Calculations on a freestanding nanowire (growth direction [001], diameter 1.06 nm) of TiSi (Pnma) (30 atoms per repeat, as Ti15Si15) with r²SCAN (remark: magnetic here, unlike the bulk, perhaps spuriously; another spin state competes) yield a largest local magnetic moment on any atom of 0.84 μB, a lowest site magnetic moment (largest moment taken as positive) of -0.10 μB and a summed site magnetic moments Σm_i per 30-atom cell of 2.17 μB.